amorphous InGaO_x (In/Ga = 1/2), Ga atom (bonded to 4 O; 3.71 Å from the defect) at an O vacancy holding one H (charge -1; as H on metal; the missing O was bonded to 3 Ga; nearest metals Ga at 1.6 Å, Ga at 2.1 Å, Ga at 2.9 Å, In at 3.1 Å and In at 3.4 Å)
functional: HSE06 on r2SCAN geometries
remark: such values missed their lab check; a learned potential made the glass; metals trap two of the electrons, and in HSE06 such forms are almost never as stable as charge +1; includes a lasting rearrangement of the glass
gallium-71 quadrupolar coupling C_Q: -15.6 MHz

amorphous InGaO_x (In/Ga = 1/1), Ga atom (bonded to 4 O at 1.83 to 1.92 Å) (the lower in coupling of 2 such), pristine structure from quench run 7
functional: r2SCAN
remark: such values missed their lab check; a learned potential made the glass
gallium-71 quadrupolar coupling C_Q: 16.0 MHz
electric field gradient asymmetry parameter: 0.67

amorphous indium gallium zinc oxide with an atomic ratio of In:Ga:Zn = 2:1:1, Ga atom (bonded to 4 O and 1 H; to 5 O without the defect; 1.70 Å from the defect) at an O vacancy holding two H (charge 0; as two H on metals; the missing O was bonded to 1 In, 2 Ga and 1 Zn; nearest metals Ga at 1.7 Å, Zn at 1.8 Å, In at 2.2 Å, Ga at 3.1 Å and In at 3.7 Å)
functional: HSE06 on r2SCAN geometries
remark: such values missed their lab check; a learned potential made the glass
gallium-71 quadrupolar coupling C_Q: 34.7 MHz

amorphous GaZnO_x (Ga/Zn = 1/1), Ga atom (bonded to 5 O at 1.88 to 2.18 Å), pristine structure from quench run 3
functional: HSE06 on r2SCAN geometries
remark: such values missed their lab check; a learned potential made the glass
gallium-71 quadrupolar coupling C_Q: 31.8 MHz

amorphous Ga2O3, Ga atom (bonded to 4 O at 1.84 to 1.87 Å) (the lower in coupling of 2 such), pristine structure from quench run 5
functional: r2SCAN
remark: such values missed their lab check; a learned potential made the glass
gallium-71 quadrupolar coupling C_Q: -13.1 MHz
electric field gradient asymmetry parameter: 0.49

amorphous InGaO_x (In/Ga = 1/5), Ga atom (bonded to 4 O; 3.49 Å from the defect) at an O vacancy with one H 4.1 Å away (charge +1; as H on metal; the missing O was bonded to 3 Ga; the metals nearest to the vacant site are Ga at 2.2 Å, Ga at 2.6 Å, Ga at 2.9 Å, Ga at 3.1 Å and Ga at 3.1 Å)
functional: r2SCAN
remark: such values missed their lab check; a learned potential made the glass
gallium-71 quadrupolar coupling C_Q: -19.0 MHz
electric field gradient asymmetry parameter: 0.48

amorphous indium gallium zinc oxide with an atomic ratio of In:Ga:Zn = 1:4:1, Ga atom (bonded to 4 O; 2.43 Å from the defect) at an O vacancy holding two H (charge +2; as one H on metal and a hydroxyl; the missing O was bonded to 1 In, 1 Ga and 1 Zn; nearest metals Ga at 2.0 Å, In at 2.2 Å, Zn at 2.2 Å, Ga at 3.2 Å and Ga at 3.8 Å)
functional: LAK on r2SCAN geometries
remark: such values missed their lab check; a learned potential made the glass; the sign means little, as η is near 1
gallium-71 quadrupolar coupling C_Q: -21.9 MHz

amorphous indium gallium zinc oxide with an atomic ratio of In:Ga:Zn = 3:2:1, Ga atom (bonded to 4 O at 1.83 to 1.92 Å), pristine structure from quench run 5
functional: r2SCAN
remark: such values missed their lab check; a learned potential made the glass
gallium-71 quadrupolar coupling C_Q: 16.6 MHz
electric field gradient asymmetry parameter: 0.54

amorphous In-Ga-Zn oxide (In:Ga:Zn = 1:1:4), Ga atom (bonded to 4 O; 3.76 Å from the defect) at an O vacancy holding one H (charge -1; as H on metal; the missing O was bonded to 1 Ga and 2 Zn; nearest metals Zn at 1.4 Å, Ga at 1.8 Å, Zn at 2.0 Å, Zn at 3.4 Å and In at 3.6 Å)
functional: LAK on r2SCAN geometries
remark: such values missed their lab check; a learned potential made the glass; it may ionize in a larger cell; metals trap two of the electrons, and in HSE06 such forms are almost never as stable as charge +1
gallium-71 quadrupolar coupling C_Q: 12.7 MHz

amorphous In-Ga-Zn oxide (In:Ga:Zn = 10:1:1), Ga atom (bonded to 4 O; 2.77 Å from the defect) at an O vacancy holding two H (charge +2; as one H on metal and a hydroxyl; the missing O was bonded to 2 Ga and 1 Zn; nearest metals Ga at 1.8 Å, Zn at 1.9 Å, Ga at 2.8 Å, Ga at 3.2 Å and In at 3.5 Å)
functional: LAK on r2SCAN geometries
remark: such values missed their lab check; a learned potential made the glass; the sign means little, as η is near 1
gallium-71 quadrupolar coupling C_Q: -17.8 MHz

amorphous GaZnO_x (Ga/Zn = 2/1), Ga atom (bonded to 4 O; 3.62 Å from the defect) at an O vacancy holding one H (charge +1; as H on metal; the missing O was bonded to 3 Ga; nearest metals Ga at 1.7 Å, Ga at 2.1 Å, Ga at 3.0 Å, Ga at 3.0 Å and Zn at 3.1 Å)
functional: r2SCAN
remark: such values missed their lab check; a learned potential made the glass
gallium-71 quadrupolar coupling C_Q: -10.1 MHz
electric field gradient asymmetry parameter: 0.69

amorphous indium gallium zinc oxide with an atomic ratio of In:Ga:Zn = 2:1:3, Ga atom (bonded to 4 O at 1.82 to 1.90 Å) (the lower in coupling of 2 such), pristine structure from quench run 7
functional: r2SCAN
remark: such values missed their lab check; a learned potential made the glass
gallium-71 quadrupolar coupling C_Q: -14.4 MHz
electric field gradient asymmetry parameter: 0.22